First-principles data

When Sc2Ni4BCSi2 (Amm2) is calculated with HSE06, the lowest optical phonon at the zone centre (negative if imaginary) is 101.7 cm⁻¹.

We ran SOGGA on Mg₃Cd (Fm-3m) and found that its density of states within about 0.2 eV of the Fermi level is 0.385 states/eV per atom and its mean Fermi velocity is 11.12 10⁵ m/s.